formula; space group; case; method; result
CoIrGeSi; #31; -; MACE-MPA-0 (machine-learned potential); atomic volume 14.0 Å³ per atom
VTiCN; R3m; +1.2% uniaxial strain along [0001]; r2SCAN meta-GGA; "density of states within about 0.2 eV of the Fermi energy 0.414 states/eV per atom; average band velocity magnitude at EF 4.282 10⁵ m/s; strain-induced change in total energy 1.927 meV/atom; applied uniaxial stress (σ > 0 for tension) 6.005 GPa"